r2SCAN meta-GGA run on NiPt (C2/m), Co substituting for Ni (next to 4 Ni and 8 Pt), 1 in 16 finished: near-Fermi-level density of states (DOS, window half-width ≈ 0.4 eV) = 0.997 states/eV per atom, degree of spin polarisation around E_F = -54.25 %, M_tot per cell = 20.01 μ_B, maximum site-projected spin moment = 2.180 μ_B
DFT (PBEsol) run on rhombohedral InRhF6 (#148), point defect Mn_Rh, 1 of 4 replaced finished: substitutional energy = -3.43 eV
vdW-DF-cx run on tetragonal Ti2Ru(100) (#139), 4.6 Å thin film (remark: doubtful: it includes the strain energy of another functional's geometry) finished: specific surface energy = 3.14 J/m²
vdW-DF3-opt1 run on YZrZn2, (110) film, about 7 Å thick (on the ordered crystal's own axes) finished: computed band-gap energy = 0.00 eV